First-principles data

Ni5CuZn3 [P-62m]
functional: r2SCAN
shear modulus μ: 56.3 GPa
elastic modulus: 152 GPa
Poisson ratio: 0.35
crystallographic density Dx: 8.94 g/cm³
inverse volume compressibility: 174 GPa
universal anisotropy index A^U: 0.79

C18H14AuCl2PS [P-1]
functional: HSE06
calculated energy band gap: 3.54 eV

La2FeGaO6 [P2_1/c]
functional: r2SCAN+U
CBM effective mass: 11.00 m0

Th2Hg3Sn3 [Pmmm]
functional: r2SCAN
number of electrons in occupied 5s states per Sn atom: 1.5
DOS-weighted average of E − EF over occupied Sn 5s states: -7.24 eV
number of electrons in occupied 5p states per Sn atom: 2.7
DOS-weighted average of E − EF over occupied Sn 5p states: -2.65 eV

Hf2RhIr [Cmcm]
functional: r2SCAN
real part of the dielectric function at 633 nm: 1.2
imaginary dielectric function ε2(633 nm): 20

YRh3 [R-3m]
functional: r2SCAN
interband imaginary permittivity ε″ at 0.5 eV: 88
interband imaginary permittivity ε″ at 0.75 eV: 69
interband imaginary permittivity ε″ at 1 eV: 58
interband imaginary permittivity ε″ at 1.25 eV: 50
interband imaginary permittivity ε″ at 1.5 eV: 41
interband imaginary permittivity ε″ at 2 eV: 26

Fr4Ca3H10 [I4/mmm]
functional: r2SCAN
energy spacing of the two uppermost valence bands: 0.00 eV

germanium oxide [C2/m]
functional: r2SCAN
mean Ge Bader volume: 6.1 Å3
mean O Bader volume: 11.6 Å3

EuY2TaO7 [Cmcm]
functional: r2SCAN
number of electrons in occupied 5d states per Ta atom: 2.3
Ta 5d-band center vs. VBM (occupied states): -4.34 eV
number of electrons in occupied 2p states per O atom: 4.9
O 2p-band center vs. VBM (occupied states): -2.51 eV

platinum(IV) oxide [R-3m]
functional: r2SCAN+rVV10
volume: 11.8 Å3/atom

HfTi4Ir5 [P4/mmm]
functional: r2SCAN
interband imaginary permittivity ε″ at 0.5 eV: 58
interband imaginary permittivity ε″ at 0.75 eV: 22
interband imaginary permittivity ε″ at 1 eV: 17
interband imaginary permittivity ε″ at 1.25 eV: 20
interband imaginary permittivity ε″ at 1.5 eV: 20
interband imaginary permittivity ε″ at 2 eV: 26

Na3Li2NpO6 [C2/m]
functional: r2SCAN
mean Na Bader volume: 7.8 Å3
mean Li Bader volume: 3.2 Å3
mean Np Bader volume: 13.0 Å3
mean O Bader volume: 15.6 Å3

YWN3 [Cmcm]
functional: r2SCAN
electron effective mass mn* (density of states): 2.1 m0
conduction band effective density of states Nc at 300 K: 7.6e+19 cm⁻³
energy difference between the first and second conduction bands: 0.95 eV
effective hole mass: 1.1 m0
hole density-of-states effective mass: 2.2 m0
effective DOS Nv (T = 300 K): 8.1e+19 cm⁻³

RaSrAl4O8 [Imm2]
functional: r2SCAN
electron effective mass mn* (density of states): 0.39 m0
conduction band effective density of states Nc at 300 K: 6.2e+18 cm⁻³
energy difference between the first and second conduction bands: 2.56 eV
effective hole mass: 5.9 m0
hole density-of-states effective mass: 11 m0
effective DOS Nv (T = 300 K): 8.6e+20 cm⁻³

Na3HoSi2O7 [P6_3/m]
functional: r2SCAN
remark: 4f levels left out
hydrostatic pressure coefficient of the energy gap: 60.5 meV/GPa
calculated V(dE_g/dV): -4.70 eV
calculated volume deformation potential of the minimum direct band gap: -4.50 eV
inverse volume compressibility: 77.7 GPa

La2Au2Zn [C2/m]
functional: r2SCAN
real part of the dielectric function at 633 nm: -9.8
imaginary dielectric function ε2(633 nm): 14